{"compound": "As_Si in the film at the a-Co0.50Si0.50/Si interface (sample 2, site 4, neighbors: 4 Co, 1 Si)", "method": "r2SCAN (VASP, unrelaxed)", "energy of segregation from the bulk [eV]": -0.0897, "electron barrier height shift [eV]": 0.0108}
{"compound": "insertion of SiH(NH2) into the H3Si–SiH3 bond", "method": "OrbMol (a learned potential, on PBE0 structures)", "ΔE‡_ins [kJ mol⁻¹]": 43.63, "reaction energy ΔE [kJ mol⁻¹]": -134.02, "attacker singlet/triplet gap [kJ mol⁻¹]": 185.13}
{"compound": "substitutional indium impurity at the amorphous-Ti0.50Si0.50-on-Si contact (sample 4, atomic plane 2, Si site 4, first shell of 1 Ti and 4 Si)", "method": "r2SCAN (VASP, relaxed)", "energy of segregation from the bulk [eV]": -1.04, "electron barrier height shift [eV]": 0.204, "volume change on adding the dopant [Å^3]": 4.51}
{"compound": "(11-22) grain boundary in Ru with interstitial C at site 1 and substitutional C at the tight site", "method": "PET-MAD (a learned potential)", "grain boundary segregation energy per defect [eV]": 0.36, "grain boundary energy per unit area [J m-2]": 1.02, "excess volume ΔV/A [angstrom]": 0.847}
{"compound": "oxygen adsorbed on +10.5%-strained Be(0001) with a subsurface Ni layer", "method": "PET-MAD (a learned potential)", "adsorption energy ΔE_O at θ = 1/4 ML [eV]": -5.75, "E_ads(O) from 1/4 to 1/2 ML [eV]": -6.17, "differential O chemisorption energy (1/2 → 1 ML) [eV]": -6.12, "surface-normal vibrational wavenumber of O at 1/4 ML [1/cm]": 435}
{"compound": "a-Mo0.33Si0.67/Si (contact sample 2, dopant: Sn_Si, plane 5, site 1, NN: 4 Si)", "method": "DFT (r2SCAN)", "volume change on adding the dopant [Å^3]": 7.29, "residual ΔE after dopant removal [eV]": 0.00045, "abs(ΔV) remaining after removal of the dopant [Å^3]": 0.015}
{"compound": "substitutional antimony impurity at the amorphous-Ti0.50Si0.50-on-Si contact (sample 15, atomic plane 2, Si site 4, first shell of 1 Ti and 4 Si)", "method": "a tunnelling model on r2SCAN (VASP, relaxed)", "log10(ρc [Ω·cm²])": -9.29}
{"compound": "a (11-23) grain boundary in Ru, second form, with S for its tight atom", "method": "PET-MAD (a learned potential)", "grain boundary segregation energy per defect [eV]": -2.14, "excess volume ΔV/A [angstrom]": 0.621}